rev-vdW-DF2 predicts that the reaction Ti(CH3CH(CH3)OH)(CH3CH(CH3)O)2(NH)* → Ti(CH3CH(CH3)O)2(NH)* + CH3CH(CH3)OH* on N/Ti-terminated TiN(100) has a Ti–O distance in the transition state, breaking bond of 3.68 Å, a transition-state imaginary-mode wavenumber with immobile slab atoms, sign dropped of 29 cm⁻¹, a q_ads(TS), net Bader charge of -0.61 e and an E_ZPE(TS) − E_ZPE(IS) of -0.03 eV.